[r²SCAN+rVV10] Si(111), with one H on each top Si atom, etch step (*Si)2SiCl2 + Cl2(g) → (*Si)SiCl3 + *SiCl (Cl2 breaking the Si-Si back bond; once the site has reacted with 1 HCl), 1.15 nm² cell (remark: not checked against measurements): adsorption energy before reaction (negative if bound) = -0.24 eV, reaction energy (from the separated reactants to the product, at the best site found) = -2.08 eV
[r²SCAN+rVV10] unpassivated GaN(10-10) surface, reaction SiMe3(NMe2) → SiMe3* + NMe2* (dissociative adsorption), cell cross-section 0.99 nm² parallel to the surface (remark: not checked against measurements): adsorption energy before reaction (negative if bound) = -1.74 eV, reaction energy (from the separated reactants to the product) = -2.22 eV
[HSE06-D3(BJ)//r²SCAN+rVV10 with a CCSD(T) cluster correction] H-covered 4H-SiC(000-1), reaction Al(CH3)3(g) + H* → Al(CH3)2* + CH4(g) (exchange with a surface group; the two bonds swap partners) at a surface C atom, 0.98 nm² cell (remark: not checked against measurements): adsorption energy before reaction (negative if bound) = -0.54 eV, reaction energy (from the separated reactants to the separated products) = -0.84 eV, reaction energy (from the separated reactants to the adsorbed products, before desorption) = -1.02 eV, desorption energy of the gaseous product = 0.18 eV
[ωB97M-V//r²SCAN+rVV10] (0001) surface of β-Si3N4 with 6.0 NH2 nm⁻² and 6.0 NH nm⁻², etch step (*N)2(*NH)SiF + CH2F2(g) → (*N)2SiF2 + *NH(CH2F) (CH2F2 breaking the Si-N back bond (to *NH)), simulation cell with a 1.50 nm² cross-section parallel to the surface (remark: not checked against measurements): adsorption energy before reaction (negative if bound) = -0.29 eV
[HSE06-D3(BJ)//r²SCAN+rVV10] H-covered Si(001)-2×1, reaction Si3H8(g) + H* → SiH3* + Si2H6(g) (exchange with a surface group; the molecule's Si atom gives one of its own H atoms to the leaving group, and takes the surface's) at a surface Ge atom next to Ge, 2.36 nm² cell (remark: not checked against measurements): adsorption energy before reaction (negative if bound) = -0.66 eV, reaction energy (from the separated reactants to the separated products) = -0.43 eV, reaction energy (from the separated reactants to the adsorbed products, before desorption) = -0.80 eV, desorption energy of the gaseous product = 0.37 eV
[ωB97M-V//r²SCAN+rVV10] amorphous SiO2 surface bearing 4.1 OH per square nanometre, etch step (*O)SiF3 + H2O(g) → *OH + SiF3(OH)(g) (H2O breaking the last Si-O back bond; once the site has reacted with 1 HF), 1.45 nm² cell, Si site starting with 1.56, 1.57 and 1.57 Å bonds to F and one 1.59 Å bond to O (remark: not checked against measurements; one patch of a glass that a learned potential made; one site of one small amorphous model; the surface is metastable, as it has a lower form): adsorption energy before reaction (negative if bound) = -0.75 eV, reaction energy (from the separated reactants to the separated products) = 0.34 eV, reaction energy (from the separated reactants to the separated products, at the best site found) = 0.22 eV, reaction energy (from the separated reactants to the adsorbed products, before desorption) = -0.57 eV, desorption energy of the gaseous product = 0.91 eV
[r²SCAN+rVV10] Cl-terminated Ge(001)-(2×1), reaction H2(g) + Cl* → H* + HCl(g) (exchange with a surface group; the two bonds swap partners) at a surface Sn atom next to Ge, cell cross-section 2.56 nm² parallel to the surface (remark: not checked against measurements): adsorption energy before reaction (negative if bound) = -0.03 eV, reaction energy (from the separated reactants to the separated products) = 0.73 eV, reaction energy (from the separated reactants to the adsorbed products, before desorption) = 0.53 eV, desorption energy of the gaseous product = 0.20 eV
[r²SCAN+rVV10] (0001) LaF3 surface, ligand transfer F* + SiCl2(CH3)2 → Cl* + SiFCl(CH3)2, which hands Cl to a top La atom (originally bonded to 9 F), simulation cell with a 1.33 nm² cross-section parallel to the surface (remark: not checked against measurements): adsorption energy before reaction (negative if bound) = -0.68 eV
[r²SCAN+rVV10] clean (10-10) facet of AlN, etch step *AlBr + HBr(g) → *AlBr-Br + H (on 1 N) (HBr splitting its H-Br bond; once the site has reacted with 1 HBr), computational cell spanning 0.93 nm² in the surface plane (remark: not checked against measurements): adsorption energy before reaction (negative if bound) = -0.93 eV
[HSE06-D3(BJ)//r²SCAN+rVV10] H-covered 4H-SiC(0001) with bilayer steps, reaction Cl(g) + H* → HCl(g) (abstraction by a radical) at a surface C atom at a step's edge, 2.62 nm² cell (remark: not checked against measurements; other bonds change too): adsorption energy before reaction (negative if bound) = -0.26 eV, reaction energy (from the separated reactants to the separated products) = -0.07 eV, reaction energy (from the separated reactants to the adsorbed products, before desorption) = -0.35 eV, desorption energy of the gaseous product = 0.29 eV
[rev-vdW-DF2//r²SCAN+rVV10] (2×4) mixed-dimer phase of the bare GaP(001) surface, reaction AsH3(g) → AsH2* + H* (dissociative adsorption; AsH2 goes to the Ga atom and H to the P atom) at the two atoms of one dimer (bare Ga and bare P), cell cross-section 2.36 nm² parallel to the surface (remark: not checked against measurements): adsorption energy before reaction (negative if bound) = -0.43 eV, reaction energy (from the separated reactants to the product) = -0.99 eV
[RPBE//r²SCAN+rVV10] monoclinic HfO2(-111) ALD starting surface with 2.3 terminal hydroxyls and 2.3 bridging hydroxyls (OH) per nm², reaction O-H* + SiMe2(NMe2)2 → O-SiMe2(NMe2)* + HNMe2 (first ligand exchange), cell cross-section 1.31 nm² parallel to the surface (remark: not checked against measurements): adsorption energy before reaction (negative if bound) = 0.77 eV, reaction energy (from the separated reactants to the separated products, at the best site found) = -0.39 eV
[RPBE//r²SCAN+rVV10] (01-12) face of α-AlF3 after addition of one AlF3 formula unit, ligand transfer F* + HCl → Cl* + HF, which hands Cl to the added Al atom (originally bonded to 5 F), simulation cell with a 1.92 nm² cross-section parallel to the surface (remark: not checked against measurements): adsorption energy before reaction (negative if bound) = -0.35 eV, reaction energy (from the separated reactants to the separated products) = 0.30 eV, reaction energy (from the separated reactants to the adsorbed products, before desorption) = 0.27 eV, desorption energy of the gaseous product = 0.03 eV
[HSE06-D3(BJ)//r²SCAN+rVV10 with a ωB97M-V cluster correction] Cl-terminated Ge(001)-(2×1) except at the reaction site, reaction Ge2H6(g) → GeH3* + GeH3* (dissociative adsorption) at the two atoms of one dimer (bare Ge and bare Ge), cell cross-section 2.56 nm² parallel to the surface (remark: not checked against measurements): adsorption energy before reaction (negative if bound) = -0.91 eV, reaction energy (from the separated reactants to the product) = -2.36 eV
[rev-vdW-DF2//r²SCAN+rVV10] H-covered 2×2 In0.5Ga0.5P(001) surface, reaction CH3(g) + H* → CH4(g) (abstraction by a radical) at a surface P atom, one H adsorbed on each dimer, 1.28 nm² slab cell (remark: not checked against measurements; one random arrangement of the alloy): adsorption energy before reaction (negative if bound) = -0.13 eV, reaction energy (from the separated reactants to the separated products) = -1.52 eV, reaction energy (from the separated reactants to the adsorbed products, before desorption) = -1.66 eV, desorption energy of the gaseous product = 0.14 eV
[ωB97M-V//r²SCAN+rVV10] hydroxylated monoclinic ZrO2(-111), with 4.5 bridging OH per nm², reaction O-H* + ZrCp(NMe2)3 → O-Zr(NMe2)3* + CpH (first ligand exchange), 1.33 nm² cell (remark: not checked against measurements; a more strongly bound state lies off this path): adsorption energy before reaction (negative if bound) = -1.57 eV